Relaxed structures from a DFT study of these cases:
- an O vacancy with added H near the interface of monoclinic HfO2(001) on amorphous SiO2
- an O vacancy near the interface of monoclinic HfO2(001) on amorphous SiO2

They can include metastable forms and reference structures, such as a clean host or a free molecule. Learned potentials proposed many of the starting structures, and made any amorphous part.

A periodic cell (HHf50O177Si39, charge +3), relaxed in r2SCAN:
267
Lattice="11.4649 0 0 0.1224 11.5557 0 0 0 26.6217" pbc="T T T"
O 0.53 4.11 0.039
O 10.475 1.872 0.081
O 2.893 8.675 0.103
O 7.938 8.873 0.106
O 3.436 11.346 0.105
O 1.208 6.758 0.237
O 6.098 4.19 0.293
O 2.765 2.321 0.504
O 0.592 9.333 0.516
O 7.445 0.296 0.588
O 9.645 5.321 0.555
Hf 5.68 11.424 0.602
O 5.499 7.032 0.726
Hf 3.586 6.811 0.886
Hf 9.992 9.05 0.948
Hf 0.762 2.272 1.194
Hf 7.717 4.549 1.205
Hf 9.114 0.83 1.361
Hf 4.676 3.219 1.35
Hf 0.125 5.615 1.566
Hf 2.392 10.127 1.551
Hf 6.814 8.055 1.664
O 1.173 0.346 1.782
O 8.274 2.741 1.794
O 3.584 4.96 1.766
O 5.81 9.779 1.883
O 10.629 7.397 2.014
O 5.442 1.499 2.361
O 10.112 10.739 2.395
O 0.89 3.81 2.535
O 7.733 6.215 2.464
O 3.267 8.379 2.599
O 10.789 1.793 2.727
O 8.6 8.717 2.723
O 6.271 4.083 2.816
O 3.807 10.996 2.828
O 1.613 6.303 2.888
O 3.496 2.892 3.206
O 10.303 5.155 3.241
O 8.106 0.598 3.251
O 1.219 9.769 3.291
O 5.856 7.625 3.486
Hf 0.192 0.041 3.627
Hf 7.117 2.335 3.627
Hf 2.6 4.664 3.682
Hf 9.488 7.007 3.679
Hf 4.809 9.393 3.745
Hf 3.944 1.11 3.998
Hf 10.831 3.395 4.122
Hf 6.294 5.741 4.143
Hf 1.755 7.973 4.13
Hf 8.651 10.358 4.058
O 1.908 0.84 4.42
O 8.822 3.064 4.515
O 4.297 5.429 4.519
O 6.631 10.086 4.459
O 11.211 7.601 4.591
O 5.837 1.367 5.03
O 10.516 10.587 5.048
O 1.266 3.69 5.102
O 8.195 5.963 5.121
O 3.637 8.3 5.223
O 11.114 1.509 5.334
O 6.57 3.852 5.387
O 8.927 8.418 5.382
O 4.35 10.767 5.398
O 2.044 6.133 5.469
O 3.563 2.149 5.875
O 8.252 11.388 5.896
O 10.46 4.427 5.966
O 1.351 9.024 5.965
O 5.937 6.693 6.05
Hf 1.562 1.808 6.25
Hf 6.266 11.064 6.246
Hf 8.461 4.074 6.323
Hf 10.834 8.666 6.328
Hf 3.91 6.431 6.374
Hf 9.881 0.455 6.674
Hf 5.282 2.845 6.661
Hf 7.72 7.349 6.725
Hf 0.725 5.121 6.771
Hf 3.08 9.713 6.772
O 6.76 9.194 7.087
O 2.133 11.507 7.06
O 8.937 2.26 7.161
O 4.381 4.65 7.207
O 11.258 6.917 7.282
O 6.159 1.158 7.645
O 1.611 3.43 7.72
O 10.842 10.325 7.65
O 8.532 5.698 7.781
O 0.065 1.349 7.931
O 3.982 7.976 7.919
O 6.994 3.658 8.006
O 4.798 10.586 8.009
O 2.362 5.986 8.099
O 9.268 8.231 8.082
O 8.731 0.062 8.512
O 4.168 2.521 8.464
O 11.079 4.755 8.63
O 1.967 9.353 8.576
O 6.562 7.007 8.721
Hf 5.745 8.827 8.765
Hf 1.031 11.182 8.845
Hf 7.871 1.868 8.886
Hf 3.29 4.325 8.975
Hf 10.13 6.529 9.073
Hf 4.637 0.785 9.198
Hf 0.112 2.958 9.34
Hf 7.056 5.174 9.432
Hf 9.343 9.867 9.354
Hf 2.315 7.593 9.494
O 2.723 0.213 9.678
O 9.607 2.428 9.861
O 7.273 9.544 9.854
O 5.098 4.777 9.973
O 0.47 7.105 9.967
H 3.83 9.945 10.129
O 11.212 10.179 10.173
O 6.455 0.697 10.278
O 1.996 3.298 10.315
O 8.881 5.339 10.421
O 0.45 1.041 10.499
O 7.279 3.197 10.546
O 4.523 9.392 10.55
O 2.982 5.807 10.682
O 9.669 7.867 10.791
O 4.276 1.76 10.998
O 8.965 10.947 11.167
O 11.21 3.872 11.258
O 2.091 8.758 11.283
Hf 2.281 1.309 11.444
Hf 9.176 3.574 11.594
O 6.662 6.132 11.605
Hf 7.151 10.356 11.718
Hf 6.12 2.072 11.82
Hf 4.774 5.594 11.834
Hf 11.512 8.15 11.82
Hf 10.771 11.527 11.802
Hf 1.492 4.579 12.082
O 3.1 11.308 12.325
Hf 8.412 6.941 12.466
O 7.677 8.742 12.55
Hf 3.499 9.498 12.544
O 5.036 3.731 12.649
O 1.454 6.729 12.651
O 11.041 9.818 12.702
O 9.643 1.605 12.804
O 7.211 0.588 12.943
O 2.51 2.839 12.853
O 4.058 7.451 12.911
O 7.598 2.993 13.043
O 5.455 10.449 12.993
O 0.735 0.598 13.061
O 9.317 4.877 13.116
O 10.498 6.977 13.233
O 3.24 5.181 13.381
O 4.749 1.47 13.588
Si 3.937 2.964 13.632
Si 2.757 6.7 13.615
Si 8.265 1.653 13.682
O 0.41 4.625 13.686
Si 10.551 5.473 14.011
O 1.769 9.687 14.109
Si 5.238 11.518 14.227
O 8.123 6.84 14.426
Si 0.929 11.217 14.364
O 4.036 10.723 14.966
O 10.945 10.943 15.037
O 2.449 7.338 15.064
O 3.797 3.279 15.155
O 8.219 1.614 15.296
O 6.141 0.199 15.419
O 1.726 0.347 15.509
Si 1.687 8.698 15.496
O 9.035 9.081 15.514
O 10.408 5.315 15.601
Si 8.287 7.643 15.809
O 0.129 8.538 15.785
Si 10.443 9.698 15.977
Si 3.027 11.04 16.222
Si 6.906 1.343 16.28
O 6.018 2.7 16.418
O 6.819 7.862 16.403
Si 4.608 3.517 16.535
O 2.447 9.567 16.627
O 4.753 5.116 16.675
O 9.111 6.918 17.021
Si 10.305 5.832 17.143
O 3.575 0.32 17.394
O 10.412 10.219 17.476
O 3.603 2.956 17.647
O 0.231 6.54 17.577
O 4.611 7.662 17.613
O 7.209 0.739 17.735
Si 6.11 8.292 17.78
Si 4.26 6.094 17.892
O 6.301 9.886 17.855
O 2.687 5.934 18.128
O 10.054 4.678 18.277
Si 3.159 1.585 18.365
O 1.58 1.506 18.638
Si 7.079 11.007 18.735
Si 1.278 6.327 18.798
Si 10.154 10.498 19.048
O 5.117 5.58 19.158
O 6.707 7.669 19.16
O 8.546 10.571 19.273
O 10.789 0.305 19.442
O 1.441 7.679 19.644
O 4.049 1.524 19.677
Si 10.782 4.33 19.725
O 0.713 5.154 19.749
Si 0.462 1.383 19.824
O 11.138 2.778 19.925
O 10.829 9.302 19.902
Si 6.224 6.384 20.02
O 6.067 11.264 19.961
O 7.486 5.446 20.33
Si 0.808 8.869 20.51
O 1.891 10.086 20.473
Si 4.903 0.67 20.738
O 9.869 4.763 20.991
O 1.268 0.965 21.187
O 5.487 6.774 21.419
O 5.887 1.669 21.518
Si 8.391 4.97 21.584
Si 2.263 11.198 21.61
O 3.876 11.47 21.628
O 5.243 4.157 21.948
O 0.594 8.447 22.063
O 7.774 3.563 22.163
Si 6.271 2.973 22.363
Si 5.052 5.666 22.516
O 8.347 6.141 22.735
O 1.738 10.593 23.044
O 3.559 5.809 23.057
Si 0.767 9.317 23.413
O 6.006 5.805 23.822
O 6.052 2.476 23.901
Si 7.399 6.567 23.996
O 10.796 9.801 23.961
O 10.13 0.706 24.306
O 1.693 4.74 24.347
O 7.133 8.138 24.254
O 11.251 2.999 24.395
Si 3.219 5.19 24.518
O 8.289 10.406 24.478
O 3.513 1.429 24.578
O 1.347 8.388 24.607
O 10.682 5.509 24.762
Si 9.816 10.769 24.778
Si 4.789 2.438 24.877
O 4.108 3.891 24.934
Si 0.325 4.38 25.043
Si 11.083 1.628 25.179
Si 7.283 9.403 25.261
O 8.112 6.007 25.36
O 1.109 1.084 25.684
O 3.474 6.246 25.667
O 5.944 10.191 25.685
Si 9.667 6.216 25.787
Si 2.744 1.107 25.968
O 10.13 7.726 26.021
Si 1.393 8.236 26.2
O 5.195 1.841 26.359
O 9.97 10.791 26.409

A periodic cell (HHf50O177Si39, charge +2, net moment 1 μB), relaxed in r2SCAN:
267
Lattice="11.4649 0 0 0.1224 11.5557 0 0 0 26.6217" pbc="T T T"
O 0.529 4.092 0.043
O 10.478 1.851 0.091
O 2.885 8.658 0.095
O 7.936 8.855 0.112
O 3.438 11.33 0.1
O 1.191 6.742 0.226
O 6.114 4.174 0.298
O 2.767 2.305 0.506
O 9.64 5.303 0.547
O 0.586 9.316 0.513
O 7.445 0.275 0.601
Hf 5.677 11.412 0.636
O 5.481 7.023 0.731
Hf 3.57 6.794 0.906
Hf 9.991 9.029 0.961
Hf 0.767 2.249 1.204
Hf 7.729 4.517 1.22
Hf 9.115 0.804 1.378
Hf 4.69 3.202 1.363
Hf 2.392 10.108 1.548
Hf 0.123 5.595 1.572
Hf 6.815 8.023 1.67
O 1.175 0.326 1.781
O 8.283 2.711 1.804
O 3.589 4.93 1.759
O 5.829 9.755 1.892
O 10.625 7.372 2.014
O 5.448 1.47 2.361
O 10.113 10.711 2.4
O 0.892 3.788 2.537
O 7.734 6.186 2.464
O 3.27 8.36 2.582
O 10.794 1.766 2.734
O 8.601 8.689 2.731
O 6.275 4.049 2.819
O 3.82 10.974 2.81
O 1.629 6.282 2.865
O 3.505 2.866 3.212
O 10.306 5.131 3.24
O 8.113 0.57 3.268
O 1.222 9.746 3.281
O 5.859 7.596 3.486
Hf 0.193 0.015 3.638
Hf 7.123 2.308 3.651
Hf 2.601 4.637 3.685
Hf 9.486 6.983 3.696
Hf 4.813 9.366 3.746
Hf 3.951 1.079 4.008
Hf 10.835 3.369 4.133
Hf 1.755 7.95 4.126
Hf 8.649 10.325 4.079
Hf 6.3 5.712 4.152
O 1.914 0.803 4.42
O 8.831 3.041 4.516
O 4.301 5.402 4.499
O 6.634 10.043 4.473
O 11.211 7.572 4.588
O 5.843 1.334 5.033
O 1.276 3.658 5.098
O 8.199 5.938 5.123
O 10.52 10.563 5.051
O 3.631 8.27 5.191
O 11.121 1.48 5.338
O 6.578 3.813 5.385
O 2.045 6.1 5.449
O 8.929 8.395 5.391
O 4.354 10.741 5.381
O 3.571 2.102 5.88
O 1.347 9.005 5.945
O 8.254 11.336 5.921
O 10.471 4.399 5.968
O 5.937 6.642 6.047
Hf 1.568 1.77 6.261
Hf 8.463 4.057 6.337
Hf 10.834 8.637 6.339
Hf 6.263 11.003 6.278
Hf 3.912 6.385 6.368
Hf 9.884 0.426 6.692
Hf 5.293 2.799 6.671
Hf 0.737 5.088 6.775
Hf 7.704 7.332 6.758
Hf 3.082 9.683 6.754
O 6.718 9.142 7.118
O 2.143 11.484 7.072
O 8.946 2.238 7.157
O 4.365 4.587 7.175
O 11.285 6.888 7.275
O 6.178 1.112 7.651
O 1.619 3.39 7.71
O 10.854 10.295 7.652
O 8.556 5.667 7.779
O 3.974 7.973 7.833
O 0.072 1.31 7.938
O 6.998 3.637 8.003
O 4.794 10.559 7.984
O 2.407 5.947 8.078
O 9.294 8.206 8.075
O 8.758 0.049 8.529
O 4.191 2.466 8.481
O 11.113 4.727 8.633
O 1.984 9.32 8.553
O 6.61 7.005 8.686
Hf 5.68 8.783 8.844
Hf 7.882 1.858 8.896
Hf 1.042 11.132 8.857
Hf 3.29 4.263 8.976
Hf 10.184 6.516 9.083
Hf 4.673 0.727 9.22
Hf 0.119 2.916 9.345
Hf 7.074 5.179 9.435
Hf 9.335 9.83 9.371
Hf 2.414 7.56 9.461
O 2.734 0.148 9.722
O 7.263 9.54 9.837
O 9.614 2.412 9.869
O 5.086 4.816 9.914
O 0.505 7.086 9.976
H 3.842 10.264 10.147
O 11.213 10.136 10.181
O 6.501 0.732 10.273
O 1.996 3.196 10.295
O 8.919 5.344 10.413
O 0.456 0.993 10.504
O 7.295 3.222 10.54
O 4.638 9.835 10.563
O 2.861 5.634 10.689
O 9.672 7.886 10.771
O 4.289 1.696 11.018
O 2.152 8.807 11.215
O 8.959 10.919 11.18
O 11.227 3.844 11.26
Hf 2.285 1.278 11.476
Hf 9.191 3.587 11.595
O 6.685 6.113 11.558
Hf 4.732 5.718 11.739
Hf 7.115 10.387 11.7
Hf 6.124 2.115 11.82
Hf 0.086 8.172 11.777
Hf 10.762 11.522 11.808
Hf 1.515 4.568 12.05
Hf 8.412 6.961 12.434
Hf 3.57 9.528 12.424
O 7.617 8.739 12.498
O 3.09 11.348 12.486
O 5.027 3.787 12.564
O 1.472 6.794 12.633
O 11.068 9.824 12.702
O 9.644 1.625 12.793
O 2.526 2.858 12.844
O 7.223 0.622 12.923
O 7.604 3.027 13.047
O 4.042 7.53 12.971
O 5.475 10.487 13.05
O 0.704 0.621 13.078
O 9.341 4.896 13.105
O 10.495 7.013 13.203
O 3.26 5.234 13.347
O 4.781 1.54 13.604
Si 3.963 3.042 13.595
Si 2.744 6.739 13.629
Si 8.269 1.68 13.673
O 0.448 4.699 13.677
Si 10.572 5.517 13.985
O 1.767 9.704 14.135
Si 5.096 0.017 14.252
O 8.11 6.861 14.402
Si 0.926 11.219 14.367
O 4.045 10.806 15.044
O 10.929 10.953 15.034
O 3.835 3.368 15.122
O 2.41 7.331 15.095
O 8.236 1.656 15.291
O 6.162 0.247 15.415
O 1.688 0.36 15.541
Si 1.679 8.718 15.503
O 9.022 9.09 15.505
O 10.409 5.345 15.578
Si 8.272 7.653 15.788
O 0.119 8.558 15.811
Si 10.428 9.712 15.97
Si 6.922 1.388 16.27
Si 2.997 11.066 16.256
O 6.033 2.745 16.423
O 6.808 7.87 16.402
Si 4.62 3.56 16.516
O 2.438 9.579 16.647
O 4.767 5.154 16.697
O 9.089 6.921 17.006
Si 10.29 5.845 17.119
O 3.516 0.33 17.463
O 10.363 10.235 17.473
O 3.599 2.977 17.607
O 0.207 6.556 17.576
O 4.603 7.699 17.624
O 7.22 0.779 17.729
Si 6.109 8.317 17.776
O 6.319 9.909 17.846
Si 4.246 6.131 17.896
O 2.671 5.965 18.12
O 10.041 4.686 18.256
Si 3.138 1.64 18.372
O 1.558 1.605 18.656
Si 7.071 11.048 18.721
Si 1.258 6.342 18.787
Si 10.134 10.526 19.041
O 5.077 5.622 19.183
O 6.691 7.697 19.168
O 8.53 10.62 19.296
O 10.788 0.329 19.418
O 1.409 7.69 19.643
O 4.024 1.61 19.695
Si 10.76 4.351 19.711
O 0.702 5.156 19.731
Si 0.438 1.419 19.827
O 10.806 9.333 19.904
O 6.028 11.315 19.922
O 11.086 2.797 19.951
Si 6.2 6.415 20.029
O 7.456 5.464 20.326
Si 0.784 8.887 20.504
O 1.871 10.1 20.465
Si 4.878 0.714 20.722
O 9.849 4.809 20.971
O 1.24 0.979 21.187
O 5.479 6.795 21.441
O 5.878 1.682 21.524
Si 8.373 4.994 21.574
Si 2.242 11.213 21.601
O 3.854 11.497 21.602
O 5.236 4.17 21.952
O 0.579 8.459 22.057
O 7.767 3.581 22.154
Si 6.266 2.986 22.367
Si 5.045 5.677 22.528
O 8.33 6.162 22.725
O 1.728 10.6 23.035
O 3.551 5.811 23.07
Si 0.759 9.321 23.411
O 6.002 5.807 23.83
O 6.056 2.484 23.905
Si 7.393 6.575 23.998
O 10.787 9.799 23.961
O 10.123 0.696 24.317
O 1.693 4.717 24.349
O 7.118 8.142 24.261
O 11.245 2.985 24.401
Si 3.215 5.181 24.53
O 8.281 10.4 24.489
O 3.52 1.423 24.58
O 1.342 8.388 24.6
O 10.685 5.495 24.761
Si 9.809 10.76 24.79
Si 4.795 2.433 24.886
O 4.113 3.886 24.936
Si 0.324 4.365 25.05
Si 11.083 1.613 25.189
O 8.116 6.006 25.348
Si 7.274 9.4 25.279
O 1.113 1.068 25.678
O 3.462 6.236 25.678
O 5.939 10.187 25.703
Si 9.668 6.206 25.786
Si 2.748 1.094 25.969
O 10.129 7.715 26.018
Si 1.385 8.221 26.195
O 5.201 1.831 26.363
O 9.968 10.774 26.417

A periodic cell (HHf50O177Si39, charge +1), relaxed in r2SCAN:
267
Lattice="11.4649 0 0 0.1224 11.5557 0 0 0 26.6217" pbc="T T T"
O 0.526 4.085 0.048
O 10.48 1.843 0.098
O 2.877 8.649 0.092
O 7.931 8.848 0.114
O 3.437 11.325 0.091
O 1.175 6.736 0.213
O 6.127 4.168 0.303
O 2.769 2.3 0.511
O 9.638 5.299 0.539
O 0.582 9.313 0.511
O 7.441 0.262 0.618
O 5.465 7.017 0.743
Hf 5.669 11.408 0.668
Hf 3.554 6.787 0.929
Hf 9.988 9.023 0.969
Hf 0.768 2.24 1.213
Hf 7.74 4.503 1.232
Hf 9.114 0.795 1.391
Hf 4.703 3.197 1.377
Hf 2.394 10.104 1.546
Hf 0.124 5.588 1.577
Hf 6.816 8.002 1.674
O 1.177 0.319 1.777
O 8.29 2.698 1.807
O 3.597 4.915 1.758
O 5.838 9.737 1.89
O 10.624 7.362 2.006
O 5.458 1.459 2.366
O 10.118 10.7 2.401
O 0.9 3.778 2.541
O 7.738 6.173 2.465
O 3.277 8.356 2.574
O 10.8 1.756 2.739
O 8.605 8.678 2.726
O 6.282 4.035 2.824
O 1.65 6.276 2.842
O 3.839 10.972 2.784
O 3.522 2.86 3.225
O 10.315 5.122 3.237
O 8.126 0.565 3.281
O 1.233 9.741 3.275
O 5.871 7.584 3.494
Hf 0.2 0.008 3.647
Hf 7.129 2.301 3.672
Hf 2.607 4.627 3.694
Hf 9.487 6.975 3.702
Hf 4.822 9.356 3.744
Hf 3.958 1.064 4.018
Hf 10.845 3.36 4.146
Hf 1.763 7.939 4.127
Hf 8.657 10.312 4.088
Hf 6.306 5.697 4.166
O 1.923 0.795 4.413
O 8.839 3.043 4.51
O 4.31 5.391 4.494
O 6.642 10.037 4.459
O 11.217 7.564 4.572
O 5.853 1.317 5.037
O 10.533 10.554 5.05
O 1.292 3.645 5.103
O 8.207 5.932 5.123
O 3.641 8.252 5.179
O 11.135 1.474 5.34
O 6.584 3.788 5.392
O 2.054 6.086 5.434
O 8.935 8.387 5.379
O 4.356 10.732 5.352
O 3.583 2.068 5.9
O 1.353 8.988 5.923
O 8.266 11.312 5.927
O 10.48 4.387 5.967
O 5.945 6.611 6.057
Hf 1.579 1.749 6.277
Hf 8.467 4.053 6.344
Hf 10.841 8.625 6.337
Hf 6.266 10.99 6.277
Hf 3.92 6.362 6.379
Hf 9.893 0.422 6.703
Hf 5.305 2.759 6.709
Hf 3.092 9.663 6.743
Hf 0.755 5.067 6.781
Hf 7.702 7.338 6.772
O 8.952 2.235 7.139
O 6.714 9.134 7.1
O 2.14 11.46 7.053
O 4.37 4.548 7.169
O 11.303 6.864 7.245
O 6.197 1.067 7.662
O 1.639 3.363 7.719
O 10.869 10.282 7.651
O 8.557 5.661 7.779
O 3.991 7.959 7.813
O 0.088 1.299 7.95
O 4.78 10.536 7.935
O 7.006 3.631 8.007
O 9.33 8.195 8.04
O 2.426 5.915 8.057
O 8.816 0.08 8.529
O 4.241 2.423 8.536
O 1.972 9.299 8.503
O 11.132 4.714 8.628
O 6.619 7.021 8.699
Hf 7.896 1.865 8.904
Hf 5.7 8.828 8.878
Hf 1.071 11.127 8.871
Hf 3.308 4.217 8.98
Hf 10.2 6.512 9.067
Hf 4.675 0.617 9.279
Hf 0.142 2.904 9.37
Hf 7.084 5.192 9.441
Hf 2.433 7.557 9.428
Hf 9.389 9.834 9.354
O 2.697 0.223 9.699
O 7.394 9.536 9.723
O 9.623 2.444 9.867
O 5.09 4.835 9.907
O 0.519 7.1 9.917
O 11.271 10.117 10.212
O 6.557 0.789 10.26
O 2.014 3.19 10.317
H 4.406 7.663 10.292
O 8.932 5.374 10.417
O 0.443 0.997 10.541
O 7.311 3.26 10.548
O 5.093 10.085 10.531
O 2.869 5.636 10.669
O 9.694 7.903 10.735
O 4.304 1.624 11.076
O 2.178 8.8 11.102
O 8.969 10.937 11.145
O 11.241 3.871 11.265
Hf 2.286 1.227 11.527
O 6.685 6.111 11.548
Hf 9.203 3.608 11.602
Hf 7.067 10.423 11.609
Hf 4.727 5.741 11.731
Hf 0.104 8.232 11.723
Hf 6.132 2.141 11.809
Hf 10.75 11.523 11.838
Hf 3.83 9.529 11.982
Hf 1.537 4.592 12.052
Hf 8.416 7.001 12.394
O 7.544 8.738 12.382
O 3.041 11.198 12.417
O 5.004 3.809 12.554
O 1.462 6.86 12.58
O 11.016 9.819 12.714
O 9.638 1.648 12.795
O 7.221 0.64 12.887
O 2.53 2.874 12.858
O 4.04 7.633 12.883
O 0.698 0.659 13.128
O 7.595 3.048 13.057
O 9.342 4.917 13.107
O 5.478 10.487 13.1
O 10.487 7.046 13.164
O 3.267 5.352 13.324
O 4.773 1.546 13.626
Si 3.973 3.03 13.593
Si 2.739 6.87 13.57
Si 8.254 1.689 13.662
O 0.464 4.757 13.67
Si 10.577 5.565 13.959
O 1.638 9.828 14.24
Si 5.058 0.009 14.279
O 8.097 6.923 14.369
Si 0.872 11.3 14.456
O 2.375 7.44 15.039
O 3.85 3.449 15.098
O 3.977 10.938 15.115
O 10.836 11.035 15.055
O 8.22 1.668 15.283
O 6.169 0.234 15.408
Si 1.623 8.801 15.518
O 8.97 9.139 15.518
O 10.406 5.389 15.557
O 1.596 0.438 15.67
Si 8.245 7.687 15.769
O 11.53 8.616 15.877
Si 10.373 9.772 15.983
Si 6.909 1.385 16.256
Si 2.928 11.115 16.321
O 6.01 2.738 16.422
O 6.781 7.872 16.401
Si 4.612 3.576 16.509
O 4.781 5.162 16.738
O 2.402 9.612 16.698
O 9.063 6.944 16.985
Si 10.272 5.879 17.095
O 10.281 10.302 17.488
O 3.455 0.331 17.564
O 3.565 2.984 17.573
O 0.184 6.585 17.571
O 4.585 7.714 17.637
O 7.215 0.79 17.723
Si 6.094 8.325 17.777
Si 4.223 6.149 17.909
O 6.32 9.915 17.858
O 2.645 5.984 18.109
O 10.022 4.718 18.238
Si 3.104 1.686 18.4
O 1.525 1.685 18.697
Si 7.047 11.075 18.725
Si 1.235 6.372 18.776
Si 10.092 10.568 19.059
O 5.019 5.652 19.224
O 6.67 7.702 19.173
O 8.492 10.663 19.349
O 10.758 0.364 19.444
O 1.387 7.72 19.634
O 3.998 1.708 19.724
Si 10.731 4.389 19.698
O 0.678 5.186 19.723
Si 0.4 1.463 19.85
O 10.779 9.365 19.903
O 5.973 11.363 19.895
O 11.036 2.835 19.971
Si 6.168 6.433 20.043
O 7.416 5.466 20.327
Si 0.76 8.917 20.494
O 1.84 10.137 20.462
Si 4.846 0.766 20.716
O 9.823 4.861 20.955
O 1.199 1.01 21.21
O 5.869 1.698 21.535
O 5.471 6.817 21.467
Si 8.349 5.017 21.569
Si 2.21 11.245 21.602
O 3.82 11.539 21.59
O 5.231 4.185 21.969
O 0.566 8.479 22.048
O 7.762 3.599 22.158
Si 6.262 3.001 22.378
Si 5.035 5.691 22.547
O 8.307 6.188 22.716
O 1.713 10.615 23.036
O 3.541 5.818 23.087
Si 0.748 9.331 23.409
O 5.994 5.816 23.848
O 6.062 2.493 23.915
Si 7.383 6.592 24.003
O 10.773 9.8 23.957
O 10.12 0.695 24.323
O 7.101 8.155 24.266
O 11.233 2.983 24.408
O 1.693 4.698 24.355
Si 3.21 5.178 24.545
O 8.272 10.405 24.496
O 3.525 1.429 24.584
O 1.335 8.397 24.594
O 10.688 5.495 24.759
Si 9.801 10.759 24.797
Si 4.8 2.435 24.898
O 4.119 3.889 24.941
Si 0.321 4.36 25.057
Si 11.081 1.61 25.197
O 8.12 6.016 25.338
Si 7.264 9.409 25.292
O 1.115 1.069 25.672
O 3.449 6.231 25.693
O 5.931 10.196 25.716
Si 9.67 6.209 25.784
Si 2.75 1.094 25.971
O 10.128 7.72 26.01
Si 1.377 8.218 26.191
O 5.205 1.83 26.372
O 9.965 10.769 26.42
